Computed values

[PBEsol against the same structure relaxed again] CdNaAs in P4/nmm, compare: structure: relative energy ΔE_PBEsol referenced to the lower-energy structure reported for the trial = 20 meV atom⁻¹